First-principles data

Crystal	Symmetry	Case	Functional	Longest distance from Mo to its first shell of neighbours [Å]	Change in volume [%]
MoNbTi2O8	C2/m	at 2 GPa	GGA-PBEsol	2.024	-0.842